Compound  Symmetry  System  Method  Remark  Electron affinity χ [eV]  measured
Ge₃SSeTe  Cm  (010) surface plane, d_slab = 4.0 Å  GGA-PBE  -  4.08  -
rutile-type O₂Si  -  (001) surface plane, d_slab = 5.3 Å  r2SCAN meta-GGA  -  3.11  O2Si (amorphous): electron affinity 0.9 eV (300 K, approximate)
Pb₃SSeTe  I4mm  (110) surface plane, d_slab = 9.3 Å  r2SCAN meta-GGA  -  3.55  -
BrNaO₃  P2₁3  (001) surface plane, d_slab = 6.7 Å  GGA-PBE  -  2.00  -
t-HfO₂  -  (100) surface plane, d_slab = 10.7 Å  GGA-PBE  -  1.89  HfO2 (phase not stated): electron affinity 2.5 eV
HfSe₄Zr  C2/m  two-dimensional (2D) nanosheet, number of layers: 3  r2SCAN+rVV10  -  5.24  -
Hf₂Se₆Zr  C2/m  two-dimensional (2D) nanosheet, layer count 1  vdW-DF-C09  -  5.14  -
SnO  Pbcm  sheet, 1 layer  vdW-DF-cx  -  2.68  SnO (P4/nmm): electron affinity 3.8 eV (printed film about 4 nm thick, UPS)
NO₂SrTa  Pmc2₁  (010) surface plane, d_slab = 5.7 Å  GGA-PBEsol  -  1.00  -
F₂Sr  -  (111)-oriented film, ca. 10 Å thick  GGA-PBE  -  1.39  -
Ga₃In₃Se₄Te₂  Cm  two-dimensional (2D) nanosheet, number of layers: 2  revTPSS  doubtful  4.11  -
GaInO₄Zn  R3m  (11-20) surface plane, d_slab = 8.3 Å  PBE+D3(BJ)  -  4.69  -
CuPt-type GaInP₂  -  (11-20) surface plane, d_slab = 4.0 Å  r2SCAN meta-GGA  -  3.58  -
CsI  -  (110)-oriented film, ca. 11 Å thick  AM05  -  0.91  -
MgZnO2  P3m1  (11-20) surface, 4.9 Å film  HSE06@PBE  -  3.16  -
AgNO₂  Imm2  two-dimensional (2D) nanosheet, number of layers: 5  optB86b-vdW  -  5.73  -